DFT results

According to r²SCAN, the (101̄1) facet of PtMn₃ (space group P6₃/mmc) has a work function φ of 3.95 eV.